DFT results

As measured, As2O3 (senarmontite type, Fd-3m) has a static permittivity of 3.3. With r2SCAN, we obtain for As$_{2}$O$_{3}$ (space group No. 43) a static dielectric constant of 5.7.
Calculations on SrHOCl (space group No. 186) with r2SCAN yield a static dielectric constant of 6.3.
With r2SCAN, we obtain for Na$_{2}$PbI$_{4}$ (space group No. 65) (-2.4% biaxial strain in the (001) plane) a static dielectric constant of 10.4.
With r2SCAN+D3(BJ)-ATM, we obtain for FrLuO$_{2}$ (space group No. 194) a static dielectric constant of 18.7.
Calculations on InGa3Al2P4As2 (space group Cm) with PBEsol (remark: doubtful) yield a static dielectric constant of 13.0.
Calculations on YSbO$_{4}$ (space group No. 14) with r2SCAN yield a static dielectric constant of 19.1.
With r2SCAN, we obtain for Rb$_{5}$HBr$_{3}$F (space group No. 8) a static dielectric constant of 6.4.
With PBEsol, we obtain for MgGeP2O8 (space group C2/m) a static dielectric constant of 9.1.